LC-ωPBE-D3(BJ)/SMD//B3LYP-D4 with no outer waters gives the aqueous conversion of [Ti(OH)(H2O)5]³⁺ (octahedral, singlet) to [Ti(OH)(H2O)6]³⁺ (pentagonal bipyramidal, singlet) (water gained or lost referenced to the liquid) (remark: not checked against measurements) a ΔG° at 25 °C of 20.9 kJ mol⁻¹.
r2SCAN-D4/SMD//B3LYP-D4 with no outer waters predicts that the aqueous conversion of [YCl2(H2O)6]⁺ (dodecahedral, singlet) to [YCl2(H2O)5]⁺ (capped trigonal prismatic, singlet) (water gained or lost referenced to the liquid) (remark: not checked against measurements) has a ΔG° at 25 °C of 7.5 kJ mol⁻¹.
PBE0-D3(BJ)/SMD//B3LYP-D4 with no outer waters predicts that the aqueous conversion of [CoCl2(OH)(H2O)3] (octahedral, singlet) to [CoCl2(OH)(H2O)3] (octahedral, quintet) (remark: not checked against measurements; a closed shell was kept, though an open one is lower) has a ΔG° at 25 °C of -31.1 kJ mol⁻¹.
PBE0-D3(BJ)/SMD//B3LYP-D4 with no outer waters predicts that the aqueous conversion of [MoO2(C3H3O4)2(H2O)] (distorted octahedral, singlet, ligand bound by 3 carboxyl O, protonated at carboxyl O ×2) to [MoO2(C3H3O4)(C3H4O4)(OH)] (octahedral, singlet, ligand bound by 3 carboxyl O, protonated at carboxyl O ×3) (balanced by liquid water; ligand, in any protonation state: malonate) (remark: not checked against measurements) has a ΔG° at 25 °C of -5.1 kJ mol⁻¹.
ωB97M-V/SMD//B3LYP-D4 with no outer waters predicts that the aqueous conversion of [Cu(C2H7NO)(OH)(H2O)2]⁺ (square pyramidal, doublet, ligand bound by 1 alcohol OH and 1 amine N, protonated at coordinated alcohol O) to [Cu(C2H6NO)(H2O)2]⁺ (square planar, doublet, ligand bound by 1 alcohol O and 1 amine N) (balanced by liquid water; ligand, in any protonation state: ethanolamine) (remark: not checked against measurements) has a ΔG° at 25 °C of 2.2 kJ mol⁻¹.
PBE0-D3(BJ)/SMD//B3LYP-D4 with no outer waters gives the aqueous conversion of [MoO2(C3H3O4)2(H2O)] (distorted octahedral, singlet, ligand bound by 3 carboxyl O, protonated at carboxyl O ×2) to [MoO2(C3H3O4)2] (octahedral, singlet, ligand bound by 4 carboxyl O, protonated at carboxyl O ×2) (balanced by liquid water; ligand, in any protonation state: malonate) (remark: not checked against measurements) a ΔG° at 25 °C of -7.1 kJ mol⁻¹.
LC-ωPBE-D3(BJ)/SMD//B3LYP-D4 with no outer waters gives the octahedral-to-trigonal-bipyramidal conversion [Sb(OH)5(H2O)] → [Sb(OH)5] in water (both S = 0) (water gained or lost referenced to the liquid) (remark: not checked against measurements) a ΔG° at 25 °C of 11.6 kJ mol⁻¹.
ωB97M-V/SMD//B3LYP-D4 with no outer waters predicts that the aqueous conversion of [Sn(NH3)3(H2O)2]²⁺ (roughly square pyramidal, singlet) to [Sn(NH3)3]²⁺ (trigonal pyramidal, singlet) (water gained or lost referenced to the liquid) (remark: not checked against measurements) has a ΔG° at 25 °C of -4.9 kJ mol⁻¹.
r2SCAN-D4/SMD//B3LYP-D4 with no outer waters predicts that the aqueous conversion of [BiF(OH)(H2O)3]⁺ (distorted square pyramidal, singlet) to [BiF(OH)(H2O)2]⁺ (seesaw, singlet) (water gained or lost referenced to the liquid) (remark: not checked against measurements) has a ΔG° at 25 °C of 4.2 kJ mol⁻¹.
LC-ωPBE-D3(BJ)/SMD//B3LYP-D4 with no outer waters gives the aqueous conversion of [WF5(H2O)] (octahedral, doublet) to [WF5(H2O)2] (pentagonal bipyramidal, doublet) (water gained or lost referenced to the liquid) (remark: not checked against measurements) a ΔG° at 25 °C of 32.9 kJ mol⁻¹.
r2SCAN-D4/SMD//B3LYP-D4 with no outer waters gives the aqueous conversion of [In(C4H4O5)(H2O)3]⁺ (octahedral, singlet, ligand bound by 1 alcohol OH and 2 carboxyl O, protonated at coordinated alcohol O) to [In(C4H5O5)(OH)(H2O)4]⁺ (octahedral, singlet, ligand bound by 1 carboxyl O, protonated at alcohol O and carboxyl O) (balanced by liquid water; ligand, in any protonation state: L-malate) (remark: not checked against measurements) a ΔG° at 25 °C of 18.7 kJ mol⁻¹.
LC-ωPBE-D3(BJ)/SMD//B3LYP-D4 with no outer waters predicts that the aqueous conversion of [Cu(C4H5NO4)(H2O)3] (octahedral, doublet, ligand bound by 1 amine N and 2 carboxyl O) to [Cu(C4H5NO4)(H2O)] (square planar, doublet, ligand bound by 1 amine N and 2 carboxyl O) (balanced by liquid water; ligand, in any protonation state: iminodiacetate) (remark: not checked against measurements) has a ΔG° at 25 °C of -6.6 kJ mol⁻¹.
PBE0-D3(BJ)/SMD//B3LYP-D4 with no outer waters predicts that the aqueous conversion of [Fe(C6H5O7)(H2O)3]⁻ (octahedral, quintet, ligand bound by 1 alcohol OH and 2 carboxyl O, protonated at coordinated alcohol O) to [Fe(C6H5O7)(H2O)2]⁻ (trigonal bipyramidal, quintet, ligand bound by 1 alcohol OH and 2 carboxyl O, protonated at coordinated alcohol O) (balanced by liquid water; ligand, in any protonation state: citrate) (remark: not checked against measurements) has a ΔG° at 25 °C of 10.4 kJ mol⁻¹.
PBE0-D3(BJ)/SMD//B3LYP-D4 with no outer waters predicts that the aqueous conversion of [Ru(C2H8N2)(H2O)4]³⁺ (octahedral, doublet, ligand bound by 2 amine N) to [Ru(C2H9N2)(OH)(H2O)4]³⁺ (octahedral, doublet, ligand bound by 1 amine N, protonated at amine N) (balanced by liquid water; ligand, in any protonation state: ethylenediamine) (remark: not checked against measurements) has a ΔG° at 25 °C of 29.8 kJ mol⁻¹.
PBE0-D3(BJ)/SMD//B3LYP-D4 with no outer waters gives the aqueous conversion of [Cd(OH)2(H2O)3] (distorted square pyramidal, singlet) to [Cd(OH)2(H2O)2] (seesaw, singlet) (balanced by liquid water) (remark: not checked against measurements) a ΔG° at 25 °C of -5.8 kJ mol⁻¹.
r2SCAN-D4/SMD//B3LYP-D4 with no outer waters gives the aqueous conversion of [Ti(PO4)(OH)3(H2O)]²⁻ (distorted octahedral, singlet, ligand bound by 2 phosphoryl O) to [Ti(PO4)(OH)3]²⁻ (trigonal bipyramidal, singlet, ligand bound by 2 phosphoryl O) (balanced by liquid water; ligand, in any protonation state: phosphate) (remark: not checked against measurements) a ΔG° at 25 °C of 2.0 kJ mol⁻¹.
LC-ωPBE-D3(BJ)/SMD//B3LYP-D4 with no outer waters gives the aqueous conversion of [Co(H3SiO4)(OH)(H2O)4] (octahedral, quartet, ligand bound by 1 O, protonated at O ×3) to [Co(H3SiO4)(OH)(H2O)2] (tetrahedral, quartet, ligand bound by 1 O, protonated at O ×3) (balanced by liquid water; ligand, in any protonation state: silicate) (remark: not checked against measurements) a ΔG° at 25 °C of -10.9 kJ mol⁻¹.
ωB97M-V/SMD//B3LYP-D4 with no outer waters gives the aqueous conversion of [MoO2(C4H5O6)(OH)(H2O)] (distorted octahedral, singlet, ligand bound by 1 alcohol OH and 1 carboxyl O, protonated at alcohol O, carboxyl O and coordinated alcohol O) to [MoO2(C4H5O6)(OH)(H2O)] (octahedral, singlet, ligand bound by 1 alcohol O and 1 carboxyl O, protonated at alcohol O and carboxyl O ×2) (ligand, in any protonation state: L-tartrate) (remark: not checked against measurements) a ΔG° at 25 °C of 13.2 kJ mol⁻¹.
LC-ωPBE-D3(BJ)/SMD//B3LYP-D4 with no outer waters predicts that the aqueous conversion of [In(C3H4N2)(H2O)5]³⁺ (octahedral, singlet, ligand bound by 1 ring N, protonated at ring N) to [In(C3H4N2)(H2O)6]³⁺ (pentagonal bipyramidal, singlet, ligand bound by 1 ring N, protonated at ring N) (balanced by liquid water; ligand, in any protonation state: imidazole) (remark: not checked against measurements) has a ΔG° at 25 °C of 25.0 kJ mol⁻¹.
r2SCAN-D4/SMD//B3LYP-D4 with no outer waters predicts that the aqueous conversion of [Cu(H2PO2)(H2O)5]⁺ (octahedral, doublet, ligand bound by 1 O) to [Cu(H2PO2)(H2O)4]⁺ (square pyramidal, doublet, ligand bound by 1 O) (balanced by liquid water; ligand, in any protonation state: hypophosphite) (remark: not checked against measurements) has a ΔG° at 25 °C of 2.9 kJ mol⁻¹.
PBE0-D3(BJ)/SMD//B3LYP-D4 with no outer waters predicts that the aqueous conversion of [NiF3(H2O)3]⁻ (octahedral, triplet) to [NiF3(H2O)2]⁻ (square pyramidal, triplet) (water gained or lost referenced to the liquid) (remark: not checked against measurements) has a ΔG° at 25 °C of 2.0 kJ mol⁻¹.
r2SCAN-D4/SMD//B3LYP-D4 with no outer waters predicts that the aqueous conversion of [Zn(HO2)2(H2O)3] (trigonal bipyramidal, singlet, ligand bound by 2 O, protonated at O ×2) to [Zn(HO2)2(H2O)2] (tetrahedral, singlet, ligand bound by 2 O, protonated at O ×2) (balanced by liquid water; ligand, in any protonation state: peroxide) (remark: not checked against measurements) has a ΔG° at 25 °C of 5.2 kJ mol⁻¹.
ωB97M-V/SMD//B3LYP-D4 with no outer waters predicts that the aqueous conversion of [Cu(C2H2O2S)(H2O)2]⁻ (distorted T-shaped, singlet, ligand bound by 1 thiol S) to [Cu(C2H2O2S)(H2O)]⁻ (T-shaped, singlet, ligand bound by 1 carboxyl O and 1 thiol S) (balanced by liquid water; ligand, in any protonation state: thioglycolate) (remark: not checked against measurements) has a ΔG° at 25 °C of -10.4 kJ mol⁻¹.
LC-ωPBE-D3(BJ)/SMD//B3LYP-D4 with no outer waters gives the aqueous conversion of [TaOF3(OH)(H2O)]⁻ (distorted octahedral, singlet) to [TaF3(OH)3]⁻ (octahedral, singlet) (balanced by liquid water) (remark: not checked against measurements) a ΔG° at 25 °C of -6.7 kJ mol⁻¹.
r2SCAN-D4/SMD//B3LYP-D4 with no outer waters gives the aqueous conversion of [Zn(C10H12N2O8)]²⁻ (distorted octahedral, singlet, ligand bound by 2 amine N and 4 carboxyl O) to [Zn(C10H12N2O8)(H2O)]²⁻ (octahedral, singlet, ligand bound by 2 amine N and 3 carboxyl O) (balanced by liquid water; ligand, in any protonation state: ethylenediaminetetraacetate) (remark: not checked against measurements) a ΔG° at 25 °C of 11.3 kJ mol⁻¹.
PBE0-D3(BJ)/SMD//B3LYP-D4 with no outer waters predicts that the aqueous conversion of [Ni(NO3)2(H2O)4] (octahedral, triplet, ligand bound by 2 O) to [Ni(NO3)2(H2O)2] (octahedral, triplet, ligand bound by 4 O) (balanced by liquid water; ligand, in any protonation state: nitrate) (remark: not checked against measurements) has a ΔG° at 25 °C of 11.6 kJ mol⁻¹.
ωB97M-V/SMD//B3LYP-D4 with no outer waters gives the aqueous conversion of [Mn(C6H4O2)(H2O)4] (octahedral, sextet, ligand bound by 2 phenolic O) to [Mn(C6H5O2)(OH)(H2O)2] (trigonal bipyramidal, sextet, ligand bound by 1 phenolic O and 1 phenolic OH, protonated at coordinated phenolic O) (balanced by liquid water; ligand, in any protonation state: catecholate) (remark: not checked against measurements) a ΔG° at 25 °C of 18.9 kJ mol⁻¹.
LC-ωPBE-D3(BJ)/SMD//B3LYP-D4 with no outer waters predicts that the aqueous conversion of [Ni(NH3)5(H2O)]²⁺ (octahedral, triplet) to [Ni(NH3)5]²⁺ (square pyramidal, triplet) (water gained or lost referenced to the liquid) (remark: not checked against measurements) has a ΔG° at 25 °C of 6.9 kJ mol⁻¹.
PBE0-D3(BJ)/SMD//B3LYP-D4 with no outer waters gives the aqueous conversion of [Zr(CO3)(OH)2(H2O)3] (pentagonal bipyramidal, singlet, ligand bound by 2 O) to [Zr(CO3)(OH)2(H2O)2] (trigonal prismatic, singlet, ligand bound by 2 O) (balanced by liquid water; ligand, in any protonation state: carbonate) (remark: not checked against measurements) a ΔG° at 25 °C of 12.9 kJ mol⁻¹.
LC-ωPBE-D3(BJ)/SMD//B3LYP-D4 with no outer waters gives the aqueous conversion of [Hg(C2H5NO2)(OH)]⁺ (distorted T-shaped, singlet, ligand bound by 1 amine N and 1 carboxyl O, protonated at carboxyl O) to [Hg(C2H5NO2)(OH)(H2O)]⁺ (T-shaped, singlet, ligand bound by 1 carboxyl O, protonated at amine N) (balanced by liquid water; ligand, in any protonation state: glycinate) (remark: not checked against measurements) a ΔG° at 25 °C of 13.7 kJ mol⁻¹.
ωB97M-V/SMD//B3LYP-D4 with 12 explicit outer waters and a learned potential's vibrations gives the aqueous conversion of [Si(C2H3NO2)(OH)3]⁻ (trigonal bipyramidal, singlet, ligand bound by 1 O on N and 1 carbonyl O) to [Si(C2H4NO2)(OH)4]⁻ (trigonal bipyramidal, singlet, ligand bound by 1 O on N, protonated at amide N) (balanced by liquid water; ligand, in any protonation state: acetohydroxamate) (remark: not checked against measurements; unsure by about 10 kJ/mol) a ΔG° at 25 °C of 11.0 kJ mol⁻¹.
PBE0-D3(BJ)/SMD//B3LYP-D4 with no outer waters predicts that the aqueous conversion of [VO2(C3H2O4)(H2O)]⁻ (distorted trigonal bipyramidal, singlet, ligand bound by 2 carboxyl O) to [VO2(C3H2O4)(H2O)2]⁻ (octahedral, singlet, ligand bound by 2 carboxyl O) (balanced by liquid water; ligand, in any protonation state: malonate) (remark: not checked against measurements) has a ΔG° at 25 °C of 23.1 kJ mol⁻¹.